First-principles data

When a single oxygen vacancy near the interface between (100)-oriented orthorhombic HfO2 and the amorphous Al2O3 beneath it (2.1 Å from interface 2 on the orthorhombic HfO2 side, site coordinated by 3 Hf) is calculated with HSE (remark: one site in one model; this method missed its lab check), the isotropic Hf-177 hyperfine coupling of the atom with the most spin (charge state +1) is 347.5 MHz.